DFT results

interstitial H in amorphous In-Ga-Zn oxide (In:Ga:Zn = 2:3:1), charge -1, as a hydroxyl whose O is bonded to Ga at 1.95 Å, In at 2.18 Å, In at 2.51 Å, with the next O 1.91 Å from H / r2SCAN (remark: a learned potential made the glass; this method's wavenumbers just missed their lab check) / harmonic O-H stretch wavenumber 3413 cm-1 / O-H bond length 0.982 Å / Bader charge of H 0.61 e